Simulation summary

We ran r²SCAN on a (101)-oriented TiVAl2 surface (space group P4/mmm, #123) and found that its E_surf is 2.0 J/m2.
When the (001) surface of Ti3Os2 (space group P4/mmm) is calculated with r²SCAN, the E_surf is 1.9 J/m2.
We ran r2SCAN+rVV10 on the (01-11) surface of MgZn4Te5 (space group P3m1) and found that its E_surf is 0.5 J/m2.
When a (001)-oriented Nb3VMo3Ru surface (space group Pmmm, #47) is calculated with r²SCAN, the E_surf is 2.8 J/m2.